In3GaTe2Se2 in Cm, sheet, 1 layer; DFT (LDA) (remark: doubtful); ionization energy: 5.63 eV
1T-hafnium disulphide in No. 164, freestanding sheet, 1 monolayer; DFT (LDA); ionization energy: 6.50 eV
cuprite-type argentous oxide(111), 10.9 Å thick film; DFT (PBEsol); ionization energy: 5.03 eV
CdHgTe2 in P3m1, (11-20) surface, 4.6 Å film; AM05; ionization energy: 5.33 eV
InS in P63/mmc, sheet, 2 layers; PBEsol+D3(BJ); ionization energy: 6.14 eV
tungsten dioxide (WO2) in No. 194, freestanding sheet, 4L; PBE0@PBE; ionization energy: 6.84 eV
silicon (Si), (111) surface, 9.5-Å-thick slab passivated with hydrogen; DFT (r2SCAN); ionization energy: 4.99 eV
SnSi2Ge3 in P3m1, (11-20) surface, 6.1 Å film, hydrogen-capped; DFT (PBE); ionization energy: 4.60 eV